First-principles data

crystal; space group; system; functional; remark; result
CaTi2Ga4; I4/mmm; -; GGA-PBEsol; -; E_form -0.49 eV atom⁻¹
Mo2 S7 Se1 Ta2; P3m1, No. 156; -; r2SCAN+D3(BJ); -; D(E) averaged from about 0.4 eV below to about 0.4 eV above EF 0.327 states/eV per atom
Lu1 Mg1 N1 O1; P4/mmm, No. 123; -; TM; -; mh* (harmonic average over directions) 0.255 mₑ
Cd5HgSe2Te4; C2; -; GGA-PBEsol; doubtful: the gap is so narrow that the bands may be inverted; mh* (harmonic average over directions) 0.076 mₑ
S1 Sn1 Te1; I2₁2₁2₁, No. 24; under uniaxial strain of -2% in the [100] direction; HSE06 hybrid DFT; -; calculated bandgap energy 1.83 eV
Ag5 Eu1; F4̄3m, No. 216; -; HISS; -; calculated bandgap energy 0.00 eV
B1 BaO; -; -; GGA-PBEsol; -; atomic volume 20.7 Å³/atom
As1 Cd1 Ga1 Se1; R3m, No. 160; in the CdInAsSe lattice; GGA-PBEsol; without LO-TO splitting; highest-frequency Γ mode without LO–TO splitting 200 1/cm
Cl2 La2 Se1 Te1; Pmm2, No. 25; -; HSE06+D3(BJ); -; maximum zone-centre vibrational frequency of the computational cell 220.3 1/cm
Ca1 Cs1 I6 La1; P312, No. 149; -; GGA-PBEsol; -; "min. optical phonon freq. at Γ (imag. as negative) 12.49 1/cm; mean high-frequency relative permittivity 3.320; direction-averaged n(0) 1.822; Δn (ne − no) -0.101"
Pd2Ni4ZnCd5; I4/mmm; -; r2SCAN+rVV10; -; "D(E) averaged from about 0.4 eV below to about 0.4 eV above EF 0.400 states/eV per atom; energy of mixing ΔE_mix (reference states: PdNi₂Zn₃ and PdNi₂Cd₃, both in space group P4/mmm) 10.85 meV/atom"
tetragonal CHN; I4mm; at 4.5 GPa; TASK; -; calculated bandgap energy 7.16 eV
Al1 B2 Ga2 Sb5; R3m, No. 160; -; r2SCAN meta-GGA; without LO-TO splitting; highest-frequency Γ mode without LO–TO splitting 569 1/cm
Ba1 Mn2 Sb2; I4/mmm, No. 139; under uniaxial strain of +1% in the [100] direction; DFT-LDA; not the ground state; magnetic moment per atom 1.32 μB/atom
As2 Ba3 H3 Sb1 Zn3; R3, No. 146; -; HSEsol; without LO-TO splitting; highest-frequency Γ mode without LO–TO splitting 1200 1/cm
In1 Ir2 Sc3; P4/mmm, No. 123; -; PET-OMAD-S (machine-learned potential); -; atomic volume 18.1 Å³/atom
Ag4 Cs1 K1 Rb2 S4; C2/m, No. 12; (100) in-plane biaxial strain of -1%; HSE06 hybrid DFT; -; "unit cell dimension a 21.31 angstrom; lattice constant b 4.349 angstrom; c 7.565 angstrom; ρ 4.561 g cm⁻³; average nearest-neighbour interatomic distance 2.835 angstrom; minimum first-shell coordination distance d_min of S 2.496 angstrom"
Cu1 Ge2 Mn1 Y1; I4̄m2, No. 119; -; DFT-LDA; without LO-TO splitting; highest-frequency Γ mode without LO–TO splitting 278 1/cm
N5 Ta3; Cmcm, No. 63; -; GGA-PBEsol; -; static relative permittivity 43.4
N3 Ti4; I4/mmm, No. 139; -; r2SCAN meta-GGA; -; "ρ 5.152 g cm⁻³; average nearest-neighbour interatomic distance 2.060 angstrom; unit cell dimension a 4.208 angstrom; c 8.498 angstrom; first-shell ⟨d⟩ at the Ti site 2.099 angstrom"
YZrPSe; R3m; -; GGA-PBEsol; -; calculated bandgap energy 0.00 eV
F4 O2 Rb2 Se1; I4/m, No. 87; in the Rb₂TeO₂F₄ lattice; r2SCAN meta-GGA; -; "average nearest-neighbour interatomic distance 2.051 angstrom; mean bond length between the Se site and its 6 nearest neighbours 1.780 angstrom"
Hf1 Ir2 Sc3; Fmm2, No. 42; -; DFT-LDA; -; D(E) averaged from about 0.2 eV below to about 0.2 eV above EF 1.210 states/eV per atom
SiPb; Iba2; -; r2SCAN meta-GGA; -; atomic volume 27.3 Å³/atom